Simulation summary

formula  symmetry  system  functional  formation enthalpy [eV per atom]  experimental value
Sr8Be2GeSi5B4O28  P1  no spin  DFT (r2SCAN)  -3.05  -
tetragonal ScZr4C4O  I4/mmm  -  DFT (r2SCAN)  -1.47  -
trigonal ordered Ga0.5Al0.5Sb  P3m1  -  r²SCAN+rVV10  -0.22  -
zinc-blende beryllium sulphide  F-43m  -  DFT (r2SCAN)  -1.22  formation enthalpy = -56 kcal/mol (zincblende, 298.15 K, solution calorimetry)